Computed values

crystal; space group; theory; result
Sc3CrRu4; P4/mmm; r²SCAN; "distance between the nearest chromium and ruthenium atoms 2.63 Å; distance between the nearest scandium and ruthenium atoms 2.72 Å"
Ag2NiF8; P21/c; r2SCAN+U; "distance between the nearest silver and fluorine atoms 1.91 Å; distance between the nearest nickel and fluorine atoms 1.96 Å"
rhodium platinum antimonide (Rh4Pt4Sb); I4/mmm, #139; r²SCAN; "closest Rh–Rh contact distance 2.74 Å; distance between the nearest rhodium and antimony atoms 2.75 Å; distance between the nearest rhodium and platinum atoms 2.76 Å"
Cs2PuO4; I4/mmm; r2SCAN+U; "distance between the nearest plutonium and oxygen atoms 1.87 Å; distance between the nearest cesium and oxygen atoms 3.14 Å"
Li2AmBr6; P-31m; r2SCAN+rVV10; "distance between the nearest lithium and bromine atoms 2.73 Å; distance between the nearest americium and bromine atoms 2.77 Å"
calcium lanthanum manganese oxide (CaLa2MnO6); R-3, #148; r2SCAN+U; "distance between the nearest manganese and oxygen atoms 1.91 Å; distance between the nearest calcium and oxygen atoms 2.25 Å; distance between the nearest lanthanum and oxygen atoms 2.39 Å"
YTe2Se; Cmcm; r2SCAN+rVV10; "distance between the nearest yttrium and selenium atoms 2.87 Å; closest Te–Te contact distance 2.99 Å"
Hf-Zr-Rh compound Hf3ZrRh2; P4/mmm, #123; r²SCAN; "distance between the nearest hafnium and rhodium atoms 2.79 Å; distance between the nearest hafnium and zirconium atoms 3.11 Å"
Ce4N2Te3; C2/m, #12; r2SCAN+rVV10; "distance between the nearest cerium and nitrogen atoms 2.19 Å; distance between the nearest cerium and tellurium atoms 3.12 Å"
Ca-Pd-Ag-Zn compound CaPdAgZn; R3m, #160; r²SCAN; "distance between the nearest palladium and zinc atoms 2.58 Å; distance between the nearest silver and zinc atoms 2.70 Å; distance between the nearest calcium and palladium atoms 2.97 Å"
TlBiVCl6; P-31c; r2SCAN+U+rVV10; "distance between the nearest vanadium and chlorine atoms 2.51 Å; distance between the nearest bismuth and chlorine atoms 2.72 Å; distance between the nearest thallium and chlorine atoms 3.15 Å"
Sr-Mg-Pt compound SrMg4Pt2; P4_2/mnm, #136; r²SCAN; "distance between the nearest magnesium and platinum atoms 2.72 Å; distance between the nearest strontium and platinum atoms 3.22 Å"
francium silver gallium fluoride (Fr2AgGaF6); Fm-3m, #225; r²SCAN; "distance between the nearest gallium and fluorine atoms 1.92 Å; distance between the nearest silver and fluorine atoms 2.54 Å; distance between the nearest francium and fluorine atoms 3.16 Å"
Zr2OsPtBi2; I-42d; r²SCAN; "distance between the nearest osmium and bismuth atoms 2.78 Å; distance between the nearest zirconium and osmium atoms 2.79 Å; distance between the nearest zirconium and platinum atoms 2.82 Å"
Ru-Pt compound Ru5Pt; P-62m, #189; r²SCAN; "closest Ru–Ru contact distance 2.65 Å; distance between the nearest ruthenium and platinum atoms 2.68 Å"
CaIrPtSi2; P4/nmm; r²SCAN; "distance between the nearest iridium and silicon atoms 2.41 Å; distance between the nearest platinum and silicon atoms 2.43 Å; distance between the nearest calcium and platinum atoms 3.15 Å"